DFT results

the surface reaction Al(Me-amd)I2(ads) → Al(Me-amd)I(ads) + I(ads) on Al₃Sc(111) with Al/Sc termination (Me-amd: N,N'-dimethylacetamidinate) was studied in rev-vdW-DF2 (remark: this method missed its lab check; an adsorbate has partly split), where its intrinsic activation energy of the surface step, from the adsorbed reactant equals 0.10 eV. Within r2SCAN+rVV10, a loss peak (mostly the rock of CH3 bonded to N) in the infrared difference spectrum (after less before, reacting groups only, field normal to the surface, 20 cm-1 line width) of the step O-H* + O-Hf(NEtMe)3* → (O)2Hf(NEtMe)2* + HNEtMe (earlier: Hf(NEtMe)4 binds at O-H and loses NEtMe as HNEtMe) on SiO₂ (amorphous, surface OH: 4.1 nm⁻²) (A_cell = 1.5 nm²) (remark: not checked against measurements; one small patch, and a learned potential made the glass; the product may have lower forms) is found to have a loss of infrared intensity per cell, expressed as that of a single line of equal height of 11 km/mol. The metal atom (of those within 4 Å) whose 1s level changes most at an O vacancy (charge +2) in low-density amorphous InGaZnO₄ (4.75 g/cm³) was studied in HSE06 on r2SCAN geometries (remark: such values missed their lab check; a learned potential made the glass; some sites include a lasting rearrangement of the glass), where its maximum magnitude of C_Q(⁷¹Ga) over 8 such Ga sites equals 62.8 MHz and its site-to-site variation (1σ) in the magnitude of the ⁷¹Ga nuclear quadrupole coupling constant C_Q among 8 gallium sites equals 20.8 MHz. gaseous Zr(MeCp)(OMe) (name: methoxo(methylcyclopentadienyl)zirconium) was studied in binary-encounter-Bethe (BEB) theory on Hartree-Fock orbitals with an ωB97M-V threshold (remark: not checked against measurements; Hartree-Fock's electronic state may differ from DFT's), where its peak electron-impact total ionization cross section (TICS) equals 23.2 Å² and its electron energy at which the ionization cross section peaks equals 72 eV. Within r2SCAN meta-GGA, silver interstitial in amorphous TaC (atom relaxed after insertion at the largest voids, unweighted mean over sites) (remark: a learned potential made the glass) is found to have a net Bader charge on Ag in the relaxed resting position of -0.05 e, a volume enclosed by the zero-flux surfaces around Ag at its equilibrium site of 16.4 Å3, an atomic magnetic moment of Ag at a local energy minimum of 0.0 μB and a shortest Ag–X distance (X = any atom), relaxed geometry of 2.23 Å. Lu6MoSb2 [P-62m] (r2SCAN structure) was studied in LAK (remark: without dispersion, so weakly bound layers or chains may lie too far apart), where its average Fermi velocity equals 2.66 ×10⁵ m/s. Within harmonic transition-state theory on r2SCAN+rVV10//rev-vdW-DF2, the bond-breaking step that turns adsorbed SiI₃ into adsorbed SiI₂ plus iodine adatom on Ni/Si-terminated NiSi(111) (remark: the same calculation in rev-vdW-DF2 missed its lab check on barriers) is found to have a lg(k_fwd/s⁻¹) at 200 °C of 12.0, a lg(k_fwd/s⁻¹) at 300 °C of 12.1 and a lg(k_fwd/s⁻¹) at 400 °C of 12.2. Within HSE06-D3//r2SCAN+rVV10, ZnEt2 adsorbed on Ge(100)-(2×1), with one H on each dimer atom (0.78 intact molecules per nm²) (remark: not checked against measurements; at best metastable, as a reacted form is lower in r2SCAN+rVV10) is found to have an adsorbate binding energy E_b (more negative = stronger binding) of -0.69 eV. Within r2SCAN+rVV10, wurtzite AlN with Ca on 16.7% of the cation sites and Ti on 16.7% of the cation sites ((0001) film at -1% biaxial strain, one quasi-random Al32Ca8Ti8N48 cell) is found to have a density (ρ) of 3.359 g/cm3, an effective polar phonon frequency for E ⊥ c of 589 cm-1 and an effective frequency of polar phonons polarized along c of 506 cm-1. Dissolved Si in TiC [Fm3̄m] (chemical-potential range limited by precipitation of the pure elements or by vacancies forming spontaneously, without other compounds as competing phases) was studied in optB86b-vdW on r2SCAN geometries (remark: not checked against measurements), where its equilibrium E_a for interstitial diffusion from the ground-state site, Ti-rich equals 5.48 eV and its equilibrium E_a for interstitial diffusion from the ground-state site, C-rich equals 5.51 eV. Within HSE06 on r2SCAN+rVV10 geometries, Nb- and N-doped o-Hf₀.₅Zr₀.₅O₂ (Pca2₁), Nb on 6.25% of cation sites and N on 3.12% of anion sites (zero pressure, one Hf₁₅Zr₁₅Nb₂O₆₂N₂ SQS) (remark: not checked against measurements) is found to have a calculated band-gap energy (counting any defect levels) of 4.54 eV. the SiH₂/Mo(111) adsorption system was studied in rev-vdW-DF2, where its net QTAIM charge on the adsorbate equals -0.64 e, its adsorption-induced work function shift Δφ for a surface area of 1.2 nm² per adsorbate equals 0.10 eV and its harmonic ν_max of the adsorbate equals 1311 cm-1. Ni adatom on free-standing 1H-MoSe₂ monolayer with a MoSe_3 vacancy cut from the upper face, one Mo removed with three of its Se neighbours (adsorption site on approach from below) was studied in r2SCAN+rVV10 (remark: this method missed its lab check), where its height above the mid-plane of the sheet equals -0.43 Å. Within r2SCAN+rVV10, the reaction C5H15N2Si* + H* → CH4 + C4H12N2Si* at a full inhibitor layer of tris(dimethylamino)(methyl)silane (bound by SiMe(NMe2)3 + H* → SiC5H15N2* + C2H7N; 1.8 per nm²) on amorphous Al₂O₃ with 7.2 OH per 100 Å² of surface (slab cell with a surface area of 1.11 nm²) (remark: this method missed its lab check on layers' densities and losses; one patch of a glass that a learned potential made; the slab has a lower form) is found to have an activation energy barrier of 1.65 eV, a ΔE_r (products adsorbed on the surface) of -0.36 eV, an energy of reaction to the separated products of -0.14 eV and a product desorption energy of 0.22 eV. Within DD-PBE0, amorphous indium gallium oxide (In:Ga = 3:1 in atomic ratio) with interstitial oxygen (incorporated as peroxide when the defect charge is 0, one O forming bonds of 2.20 and 2.24 Å to In, the other of 1.89 Å to Ga and 2.14 Å to In) (remark: a learned potential made the glass; not checked against measurements, and a related check on crystals missed; a single hole may be bound too weakly; one site in one model) is found to have an effective correlation energy U of -0.51 eV. R3m-phase InGaZnO₄ doped on the In site at Zr/(Zr + In) = 25 at.% (3.1×10²¹ Zr atoms/cm³) (gallium and zinc occupying different crystal layers, neutral dopant superlattice, r2SCAN cell parameters of the undoped host, SOC excluded) was studied in LAK on r2SCAN geometries (remark: not checked against measurements), where its ΔE_VBM (doped minus undoped, host cores aligned) equals -0.017 eV, its spectral weight retained by the valence band edge equals 98 %, its Zr-projected weight of the valence-band edge equals 0.0 %, its ΔE_C on doping (host-core aligned) equals 0.181 eV, its spectral weight P_Km(k) of the conduction band edge state equals 93 % and its atom-projected weight of Zr at the conduction band edge E_C equals 1.6 %. the gas-phase dissociative ionization e⁻ + SiF3(OMe) → SiF2(OMe)⁺ + F + 2 e⁻ was studied in PBE0-D3(BJ)//ωB97X-D3(BJ) (remark: not checked against measurements), where its thermochemical onset at 0 K equals 14.74 eV. a same-side Se divacancy in free-standing single-layer 1T-SnSe₂ was studied in dielectric-dependent range-separated hybrid r2SCAN (remark: depends on the cell's size; such values missed their lab check), where its (+/0) CTL above the VBM equals 1.39 eV, its (+/0) CTL below the CBM equals 0.97 eV and its Fermi-level position of the +1/0 charge-state transition, with the vacuum level as zero equals -5.65 eV. Within RPBE on rescaled rev-vdW-DF2 geometries, near-surface H diffusion into the Si-terminated C54-TiSi₂(111) slab (axes a < b < c, 1.5 H atoms/nm², from its most stable site up to 2.15 Å deep to that 2.15 to 4.3 Å deep) (remark: not checked against measurements; the clean surface is partly reconstructed) is found to have a ZPE-uncorrected overall barrier of 0.48 eV. Within B2GP-PLYP-D3(BJ)//ωB97X-D3(BJ), gaseous AlMe(iPr) (name: isopropyl(methyl)aluminium) is found to have a first adiabatic ionization energy of 5.99 eV. Al on Si's site next to a vacancy of Si in diamond cubic Si [Fd-3m] (charge 0, spin 1/2, about C2h symmetry, nucleus: Si with 4 Si at 2.36 to 2.39 Å, 4.0 Å from the atom with the most spin, mean of 2 alike) was studied in DD-PBE0 on HSE06 geometries (remark: sensitive to the k-mesh; the isotropic part lacks core polarization), where its ²⁹Si Fermi contact term equals -6.05 MHz and its A_dip(²⁹Si) (A∥ = A_iso + 2A_dip) equals -1.78 MHz. Si3Ge (P-4m2) with In on 2.08% of the Si sites (7.5×10²⁰ cm⁻³) (ordered alloy, periodic array of neutral dopants, site beside 2 Si and 2 Ge, at the undoped r2SCAN lattice, site symmetry mm2, no spin-orbit coupling) was studied in LAK on r2SCAN geometries (remark: not checked against measurements; another form is close in energy, and other methods may prefer it), where its E_F depth below E_V (undoped host in the RBA, same hole density p) equals 0.279 eV and its Fermi-level density of states N(E_F) for the same number of holes in rigid host bands equals 4.5e+21 per eV per cm³. Within HSE06 hybrid DFT, In_Li in ferroelectric LiNbO₃ [R3c] is found to have a ZPL for capture of a valence-band hole (initial charge state +1) of 4.53 eV, a d_FC (hole capture, initial charge state +1) of 0.58 eV, an average phonon energy for hole capture in charge state +1 of 81 meV, a lower limit of the Huang-Rhys parameter for hole capture at q = +1 of 7.2, a classical barrier height E_b for nonradiative h⁺ capture at q = +1 of 6.69 eV and an emission maximum assuming radiative hole capture by a center of charge +1 of 3.94 eV. Within ωB97M-V//PBE0-D3(BJ), the gas-phase reaction ZrCp2Me2 → ZrCp2Me + Me (remark: not checked against measurements) is found to have a ΔH_diss(298 K) of the bond of 261.9 kJ/mol, a Gibbs free energy of reaction at 298 K and 1 bar of 209 kJ/mol, a Gibbs free energy of reaction at 500 K and 1 bar of 174 kJ/mol and a Gibbs free energy of reaction at 700 K and 1 bar of 140 kJ/mol.